DFT results

| Formula | Case | Functional | Remark | Result |
|---|---|---|---|---|
| a-La2Si2O7 | reaction Si-O + HF → Si-F + H-O of one molecule with one Si-O bond, a single typical 1.66 Å bond between the attacked Si (bound to 4 O) and the leaving O (bound to 2 Si, bond angle 118°) | PBE0-D3(BJ) on r²SCAN+rVV10 geometries | a learned potential made the glass; the attacked bond doesn't fully break | calculated Eg (supercell, Γ, product state) 6.90 eV |
| amorphous SiBCN with 8 at.% H (Si28B24N54C8H10 model) | reaction B-C + HBr → B-Br + H-C of one molecule with one B-C bond, at one representative 1.57 Å B–C bond, attacked B coordinated by 2 N and 1 C, leaving C by 2 B and 2 Si at 108°, 113° and 114° to that bond | PBE0-D3(BJ) on r²SCAN+rVV10 geometries | the glass is a bond-switching model; this glass's gap and easiest reactions may be those of defects | calculated HOMO–LUMO gap at Γ of the initial molecule-free cell 3.82 eV; calculated Γ-point band gap of the supercell in the pre-reaction complex 4.37 eV; calculated transition-state band gap at Γ 4.24 eV; calculated Eg (supercell, Γ, product state) 4.32 eV |